{"compound": "ordered HfSnSe1.5S2.5", "space_group": "Cm, monoclinic", "method": "GLLB-SC", "calculated energy gap [eV]": 1.68}
{"compound": "stannite Ag2ZnGeS4", "method": "PET-OMat-S (machine-learned potential)", "G_Hill [GPa]": 21.76, "aggregate Young's modulus Y (VRH) [GPa]": 58.14, "C11 [GPa]": 72.22, "C12 [GPa]": 48.84, "C13 [GPa]": 51.04, "C33 [GPa]": 90.60}
{"compound": "Al2SiS", "space_group": "I-42d, tetragonal", "system": "under uniaxial strain of -1% in the [100] direction", "method": "PBEsol", "frequency of the lowest Γ-point optical mode (negative values denote imaginary frequencies) [cm-1]": 107.6, "isotropic average of the lattice thermal conductivity tensor at 300 K [W/(m K)]": 20.89, "phonon thermal conductivity perpendicular to the c-axis at 300 K [W/(m K)]": 21.44, "c-axis lattice thermal conductivity at 300 K [W/(m K)]": 19.79, "isotopically pure lattice thermal conductivity κ_pure at 300 K, averaged over x, y and z [W/(m K)]": 21.02}
{"compound": "ordered Bi2S0.5Se2.5", "space_group": "C2/m, monoclinic", "method": "HSE06", "heat of formation [eV per atom]": -0.31}
{"compound": "GaNbO4", "space_group": "F-43m", "method": "r2SCANh", "calculated energy gap [eV]": 6.44}
{"compound": "SrAl2S2Se2", "space_group": "Cccm, orthorhombic", "method": "HSE06", "calculated Eg (direct) [eV]": 4.416}
{"compound": "GaAl2As3", "space_group": "P3m1", "system": "+2% biaxial strain in the (10-10) plane", "method": "r2SCAN", "energy relative to the unstrained structure [meV/atom]": 8.638, "mean biaxial stress (tension positive) [GPa]": 2.988}
{"compound": "Ba2BiNbO6", "space_group": "R-3, rhombohedral", "method": "PBEsol", "frequency of the lowest Γ-point optical mode (negative values denote imaginary frequencies) [cm-1]": 15.99}